Simulation summary

[DFT (r2SCAN)] Zr6Pd16Si7 (Fm-3m), interstitial C: binding energy Eb of one inserted C atom = 1.66 eV, volume occupied by a single inserted C atom = -0.7 Å3, ΔM_tot of the cell on adding one C atom = 0.00 μ_B
[DFT (r2SCAN)] TaNi12Si3 (Im-3m), interstitial C: binding energy Eb of one inserted C atom = -1.98 eV, volume occupied by a single inserted C atom = 9.0 Å3, ΔM_tot of the cell on adding one C atom = 0.00 μ_B